First-principles data

formula & space group & system & functional & result \\
\hline
ordered Zr$_{0.5}$Ti$_{0.5}$Si$_{0.25}$Ge$_{0.75}$Te & Fmm2, no. 42 & - & HSE06 & theoretical bandgap energy 0.0 eV \\
Zr3NO & R-3 & (0001) surface, 5.2 Å film & HISS & density of states within about 0.2 eV of the Fermi energy 0.615 states/eV per atom \\